{"formula": "Cu3PTe4", "sg": "I-42m, no. 121", "xc": "r²SCAN", "enthalpy of formation [eV/atom]": 0.0}
{"formula": "LiInH2F2", "sg": "R3m, no. 160", "case": "P = 8 GPa", "xc": "mBJ", "calculated band gap [eV]": 4.9}
{"formula": "LaGaAs (lanthanum gallium arsenide)", "sg": "I-4m2, no. 119", "case": "-3% equibiaxial strain in (100)", "xc": "PET-OMat-S (machine-learned potential)", "V/N [Å^3/atom]": 24}
{"formula": "Ir2PtNiSi4 (iridium platinum nickel silicide)", "sg": "Pm, no. 6", "xc": "SCAN", "average DOS within approximately ±0.2 eV of the Fermi level [states/eV per atom]": 0.213}
{"formula": "Ta-W-Mo compound TaW2Mo", "sg": "P2/m, no. 10", "case": "under uniaxial strain of -1% in the [010] direction", "xc": "SevenNet-0 (machine-learned potential)", "V/N [Å^3/atom]": 17}
{"formula": "ideal beta-cristobalite GeO2", "xc": "r²SCAN", "calculated band gap [eV]": 3.4, "expt.": "GeO2 (rutile, P42/mnm): band gap 4.68 eV"}
{"formula": "Ba3Ga3Si2VO14", "sg": "P321, no. 150", "xc": "PBEsol", "remark": "doubtful", "conduction-band effective mass [mₑ]": 1.63}
{"formula": "rock-salt CaSe", "sg": "Fm-3m, no. 225", "xc": "r²SCAN", "directionally averaged hole effective mass (harmonic mean) [mₑ]": 0.433}